DFT results

| Compound | Space group | System | Functional | Remark | Result |
|---|---|---|---|---|---|
| HfO2(001) (monoclinic, clean surface) | - | surface Hf atom (bonded to 6 O; 0.8 Å below the adsorbate-free surface's top heavy atom) beside intact adsorbed B2H6, 0.95 nm⁻² coverage | HSE06 ΔSCF on r²SCAN+rVV10 geometries | its lab check passed, but had no case like this; the surface is metastable, as it has a lower form; at best metastable, as a reacted form is lower; a bond of the surface opens; less sure for a transition metal in a compound | ΔEB(Hf 4f7/2) relative to the substrate line -0.18 eV |
| rock salt Al0.67Sc0.33N with As on 4.17% of the anion sites | - | σ = 0, single SQS configuration, Al32Sc16N46As2 | GGA-PBEsol | not checked against measurements | unit-cell parameter a 4.280 angstrom |
| aluminium nitride (AlN) | - | complex formed by O replacing N and S replacing N, most favourable atomic arrangement for each defect charge | HSE | not checked against measurements | P_min (q = 0), lowest principal value of the elastic dipole tensor Pij (P > 0 for expansion) 16.9 eV; intermediate eigenvalue of the elastic dipole tensor in charge state 0 (positive for lattice expansion) 19.4 eV; maximum eigenvalue of the elastic dipole tensor Pij for q = 0 (positive = expansive) 30.4 eV |
| amorphous ternary oxide containing indium and zinc in a mole ratio of 1 to 5 | - | O atom (bonded to 1 In and 3 Zn; 3.51 Å from the defect) at an O vacancy holding two H (charge +2; as one H on metal and a hydroxyl; the missing O was bonded to 2 In and 2 Zn; nearest metals Zn at 1.9 Å, Zn at 1.9 Å, In at 2.6 Å, In at 2.9 Å and Zn at 3.3 Å) | LAK on r²SCAN geometries | such values missed their lab check; a learned potential made the glass; the sign means little, as η is near 1 | nuclear quadrupole coupling constant C_Q of ¹⁷O 2.43 MHz |
| clean gold (111) surface | - | ordered monolayer of the phosphonic acid C11H25O4P (R-PO(OH)2 → RPO3H* + ½ H2, R = 11-hydroxyundecyl), surface density 3.43 molecules per nm², 1 in each cell | rev-vdW-DF2 | this kind of calculation missed its lab check; such changes were mostly too negative; without the herringbone reconstruction | work-function modification Δϕ due to the coating 0.09 eV |
| reaction Al(N(CH3)2)(Me-amd)* → Al(N(CH3)2)* + Me-amd* on Al/Cu-terminated θ-CuAl2(101) | - | Me-amd: N,N'-dimethylacetamidinate | rev-vdW-DF2 | the saddle has no imaginary mode on a rigid slab | aluminum-nitrogen distance in the activated complex (bond being broken) 2.31 angstrom; q_Bader(ads) at the TS -0.80 e; zero-point energy correction to the forward activation energy -0.01 eV |
| amorphous In-Ga oxide (In:Ga = 2:1) | - | O atom (neighbours In at 2.08 Å (which has 5 O), In at 2.15 Å (5 O), In at 2.15 Å (5 O), In at 2.42 Å (6 O)), defect-free, quenched sample 1, 1 eV broadening, energy scale calibrated to ZnO's measured peak | LAK with a full core hole on r²SCAN geometries | not checked against measurements; a learned potential made the glass | O K-edge absorption cross section at the 1st of 3 peaks 1.24 Mb; peak absorption cross section at the oxygen K edge (2nd peak out of 3) 0.67 Mb; O K-edge XANES peak cross-section (peak 3 of 3) 0.39 Mb |
| Zn-doped BaTiO3 perovskite (1 Zn replacing Ba per 8 f.u.) | - | P4mm phase, no external stress, a ≤ b ≤ c in pseudocubic notation | GGA-PBEsol | the same calculation in PBEsol on the r2SCAN+rVV10 structure missed its lab check | ε∞ along a 6.08; ε∞ along b 6.08; high-frequency dielectric constant along c 5.34 |
| SiH2Cl adsorbed on the CO-precovered Si-terminated Mo3Si(110) surface (3.0 CO/nm²) | - | supercell area of 1.35 nm² | r²SCAN+rVV10//rev-vdW-DF2 | the same calculation in rev-vdW-DF2 missed its lab check on clean surfaces | formation energy w.r.t. SiH4(g) + HCl(g) + H2(g) -2.05 eV; ΔE_ads relative to the clean surface (positive = weaker adsorption) -0.03 eV |
| the reaction Rh(hfac)(CO)2* + H* → Rh(CO)2* + Hhfac* on Rh(100) | - | Hhfac: hexafluoroacetylacetone (enol), hfac: hexafluoroacetylacetonate | r²SCAN+rVV10//rev-vdW-DF2 | this method puts whole depositions too far uphill | reaction energy at infinite separation of the adsorbed species 0.24 eV |
| ferroelectric LiNbO3 | R3c | Cu on Nb's site | r²SCAN with HSE06 band edges | this method missed its lab check on levels | zero-phonon line (ZPL) for hole capture at q = -3 2.65 eV; lattice reorganization energy λ (h⁺ capture, initial q = -3) 0.71 eV; average phonon energy for hole capture in charge state -3 76 meV; lower-bound Huang-Rhys factor for capture of a hole by the defect with charge -3 9.4; classical barrier height Eb for nonradiative h⁺ capture at q = -3 1.32 eV; free-to-bound emission linewidth at room temperature (hole capture in charge state -3) 0.58 eV |
| otherwise unpassivated Si(001)-2×1 with one Ge surface layer | - | band of the bend of SiH bonded to two Ge and Si (one mode per cell) at the reacting site after the step SiH2* → SiH* + H* (bridging neighbouring atoms of two dimers in one row (Ge and Ge)), 2.4 nm² surface cell | GGA-PBEsol | the product may have lower forms | ν̃_harm 577 cm^-1 |
| O adsorbed on Si-terminated PtSi(011) | - | a, b, c labelled so that b < a < c, 1.3 O atoms per square nanometre, lowest-energy site | rev-vdW-DF2 | this method missed its lab check on pure metals; metastable, as a structure with a displaced host atom lies lower | adsorption energy of O relative to H2O(g) − H2(g) (negative = exothermic) -0.33 eV |
| amorphous multicomponent oxide with In, Ga and Zn cations in a mole ratio of 1:2:1 | - | O atom (bonded to 2 In, 1 Ga and 1 Zn; 3.73 Å from the defect) at interstitial H (charge -1; as a hydroxyl; nearest metals Ga at 2.3 Å, Ga at 2.3 Å, Zn at 2.8 Å, Zn at 3.0 Å and In at 3.0 Å) | LAK on r²SCAN geometries | such values missed their lab check; a learned potential made the glass; metals trap two of the electrons, and in HSE06 such forms are almost never as stable as charge +1; includes a lasting rearrangement of the glass | nuclear quadrupole coupling constant C_Q of ¹⁷O -3.23 MHz |
| the reaction Ir(MeCp)(cod)* → Ir(MeCp)* + cod* on Ir(111) precovered with 7.4 O per nm² | - | 1.61 nm² cell, cod: 1,5-cyclooctadiene | RPBE//rev-vdW-DF2 | DFT didn't follow the whole path; it binds differently on the clean surface; the clean surface's value is doubtful | transition-state energy relative to that on the clean surface, both referenced to the gas phase -0.35 eV |
| aqueous In–Sb oxidation reaction between Br2 and the In(OH)2(H2O)–SbH2 molecular cluster model of InSb | - | multistep oxidation in 1 M etchant with 3 extra explicit solvent waters | r²SCAN-D4/SMD//B3LYP-D4 | this method missed its lab check; no saddle was found, so a constrained structure stands in for it; in ωB97M-V/SMD it lies below a neighboring minimum, so is no barrier from that side; includes the metal's uptake of water; the metal may hold too few waters | ΔG(separated reactants → transition state 2) for forming the Sb–O bond at 25 °C -188.3 kJ/mol |
| amorphous In-Ga-Zn oxide (In:Ga:Zn = 10:1:1) | - | O atom (bonded to 4 In; 3.03 Å from the defect) at an O vacancy (charge +2; the missing O was bonded to 3 In; nearest metals In at 1.8 Å, In at 2.4 Å, In at 2.5 Å, In at 3.2 Å and In at 3.3 Å) | r²SCAN | not checked against measurements; a learned potential made the glass; without the cell's charged background, about 0.2 eV higher per unit of positive charge; with the core hole its sign may differ | initial-state ΔBE(O 1s) vs. the O mean in the defect-free film 0.22 eV; initial-state ΔBE(O 1s) vs. the same atom without the defect 0.22 eV |
| 4H-SiC | P63mc | B on C's site next to Cl on C's site, 4H polytype, charge -1, spin 1/2, on the hexagonal site of C and the quasi-cubic site of C, about C1 symmetry, nucleus: Cl with 3 Si at 2.20 to 2.45 Å, part of the defect, 2.45 Å from the atom with the most spin | DD-PBE0 on HSE06 geometries | - | ³⁵Cl quadrupole coupling constant 17.1 MHz; Voronoi spin population of the atom 0.017 electrons |
| SiO2 cluster model, Si4O6 cage with H at the other corners: Si-O cleavage at the SiF-O corner by aqueous H3PO4 | - | extra explicit waters: 3, etchant: 1 M, mechanism: associative | PBE0-D3(BJ)/SMD//B3LYP-D4 | this method missed its lab check | free energy of intermediate 1 (adduct) at 25 °C with respect to the separated reactants 13.9 kJ/mol |
| α-cristobalite SiO2(101) slab bearing 4.9 single silanols (≡Si-OH) per square nanometer of surface | - | band of the bend of OH bonded to Ir and Si (one mode per cell) at the reacting site after the step O-H* + Ir(EtCp)(cod) → O-Ir(cod)* + EtCpH (cod = 1,5-cyclooctadiene), 1.6 nm² surface cell | r²SCAN+rVV10 | such values missed their lab check in r2SCAN+rVV10; the product may have lower forms | ν̃_harm 1051 cm^-1 |
| Si-Si bond-breaking attack of HF2⁻(aq) on the Si(SiH3)(OH)2-SiH3 cluster model of silicon | - | extra explicit waters: 4, etchant: 1 M, mechanism: associative | B3LYP-D4/C-PCM | this method missed its lab check | Gibbs energy change at 25 °C on going from the structure at the foot of the ωB97M-V barrier to the one at its top 62.2 kJ/mol |
| vacant O site near the junction of HfO2 with the (001) surface of Ge | - | 0.2 Å into the amorphous HfO2 from interface 2, the lower (001) face of Ge against HfO2, at a site bonded to 2 Ge + 1 Hf | r²SCAN | one site in one model; includes a wider rearrangement of the stack; the carrier is trapped on other atoms nearby; the same calculation in HSE06 missed its lab check | effective correlation energy U_eff at charge state 0 2.00 eV |
| aqueous Si–Si hydrolysis of the silicon model cluster SiH(SiH3)2–SiH3 | - | neat H₂O, associative path, 6 added explicit H₂O | ωB97M-V/SMD//B3LYP-D4 | this method missed its lab check; in ωB97M-V/SMD it lies below a neighboring minimum, so is no barrier from that side | ΔG_TS1 vs. isolated reactants (Si–O bond making plus 2 H transfers, T = 25 °C) 108.0 kJ/mol |
| clean silver (111) surface | - | ordered monolayer of the sulfonic acid C10H5F17O3S (R-SO3H → RSO3* + ½ H2, R = 1H,1H,2H,2H-perfluorodecyl) | r²SCAN+rVV10 on rev-vdW-DF2 geometries | not checked against measurements; a small difference, which magnifies errors | reaction energy per additional molecule as coverage goes from 2.32 to 2.78 nm⁻² (negative if favourable) -2.7 eV; reaction energy per additional molecule as coverage goes from 2.78 to 3.47 nm⁻² (negative if favourable) -2.5 eV |
| second intermediate in the aqueous cleavage of the Si-N bond of Si(NHSiH3)F2-NHSiH3 (a cluster model of silicon nitride) by two HF | - | 3 further explicit waters, etchant at 1 mol/L, its parts already together, associative path; at this point: adduct | ωB97M-V/SMD//B3LYP-D4 | - | Si-N Wiberg bond order (bond to the leaving group) 0.54; IAO-derived charge of the silicon center 1.94 e; IAO-derived partial atomic charge on the N being displaced -0.97 e |
| corundum (aluminum(III) oxide) | - | W replacing Al, spin state with total moment 0 μB for defect charge -3 and 1 μB for defect charge -4 | HSE | one charge is never the lowest (negative U); an unsure charge correction; a lower state was found; such values missed their lab check | lattice relaxation energy in charge state -3, starting from the relaxed structure of charge state -4 1.76 eV |
| H out-diffusion at Sc-terminated ScSi(010) | - | lattice axes ordered c < a < b, the least strongly bound of 10.3 H/nm² adsorbed atoms (6 per cell), the others staying on the surface, from its preferred site 2.15 to 4.3 Å below the surface up to its preferred site in the top 2.15 Å | r²SCAN+rVV10 on rescaled rev-vdW-DF2 geometries | not checked against measurements | overall electronic energy barrier (w/o ZPVE) 0.91 eV |
| bare WC(0001), ending in W | - | ordered monolayer of the thiol C12H26S (R-SH → RS* + ½ H2, R = dodecyl), surface density 3.9 molecules per nm², 2 in each cell | optB88-vdW on rev-vdW-DF2 geometries | not checked against measurements; noisy by about 0.05 eV | work function of the surface without the monolayer 5.10 eV |
| perovskite-type SrZrO3 in which scandium replaces 1 of the zirconium atoms and fluorine replaces 1 of the oxygen atoms in 8 formula units | - | lowest-energy configuration found, zero stress, space group P1, pseudocubic axes with a ≤ b ≤ c | PBEsol on r²SCAN+rVV10 geometries | not checked against measurements | average BEC of Sc along a 4.69 e; average Born dynamical charge of Sc along b 4.76 e; mean Sc Born charge Z* parallel to the c axis 3.66 e; average BEC of O along a -2.80 e; average Born dynamical charge of O along b -2.80 e; mean O Born charge Z* parallel to the c axis -2.66 e |
| GaN(0001) with an overlayer of Al2O3 | - | N atom (bonded to 3 Ga at 1.84 to 1.85 Å; 2.2 Å from the defect's centre; 3.5 Å into the GaN from the interface at the N face (000-1) of GaN) at a Ga vacancy (charge -3; 4.2 Å into the GaN from the interface at the N face (000-1) of GaN) in a stack | PBEsol ΔSCF on HSE06 geometries | atoms' shifts narrowly missed their lab check; one small model of the interface; the glass has partly ordered | N 1s binding energy shift with respect to the same atom without the defect -2.38 eV; contribution of initial-state effects to the nitrogen 1s XPS shift compared with the same atom without the defect -2.43 eV; final-state component of the N 1s CLS vs. the same atom in the defect-free cell 0.05 eV |
| substitutional Mg at the Ti site 3.8 Å below the Si/Ti-terminated Ti5Si3(0001) surface | - | - | BEEF-vdW on rescaled rev-vdW-DF2 geometries | the same calculation in rev-vdW-DF2 missed its lab check on pure metals | substitutional formation energy E_form (Mg supplied by solid magnesium, Ti removed to solid titanium) 1.64 eV |
| cubic scandium sesquioxide | - | interstitial H, spin state with total moment 0 μB for defect charge +1 and 1 μB for defect charge 0 | HISS | one charge is never the lowest (negative U); such values missed their lab check | lattice relaxation energy in charge state +1, starting from the relaxed structure of charge state 0 5.67 eV |